Computed values

Calculations on WMo₃S₅Se₃ in #8 ((100) in-plane biaxial strain of +0.75%) with PBE+D3(BJ) yield an a-axis length of 25.25 angstrom, a lattice parameter b of 3.222 angstrom, a lattice constant c of 5.577 angstrom, a crystallographic density Dx of 6.520 g/cc, a nearest-neighbor distance averaged over all atoms of 2.437 angstrom and a shortest S–neighbor distance in the first coordination shell of 2.402 angstrom.
Calculations on GaAlNP in P3m1 with LDA yield an a-axis length of 3.455 angstrom, a lattice constant c of 11.33 angstrom, a crystallographic density Dx of 4.018 g/cc, a nearest-neighbor distance averaged over all atoms of 2.046 angstrom, a shortest Ga–neighbor distance in the first coordination shell of 1.965 angstrom and a maximum distance from Ga to its first-shell neighbors of 2.316 angstrom.
With rev-vdW-DF2, we obtain for Sc₂Ge₂Te₅ in #164 an a-axis length of 4.168 angstrom, a lattice constant c of 17.06 angstrom, a crystallographic density Dx of 5.648 g/cc, a nearest-neighbor distance averaged over all atoms of 2.915 angstrom, a shortest Ge–neighbor distance in the first coordination shell of 2.962 angstrom and a maximum distance from Ge to its first-shell neighbors of 2.991 angstrom.
With PBE, we obtain for Sr2PdZnSi6 in Cm (at 10 GPa) an a-axis length of 10.49 angstrom, a lattice parameter b of 4.253 angstrom, a lattice constant c of 8.422 angstrom, a crystallographic density Dx of 4.965 g/cc, a nearest-neighbor distance averaged over all atoms of 2.547 angstrom and a shortest Si–neighbor distance in the first coordination shell of 2.390 angstrom.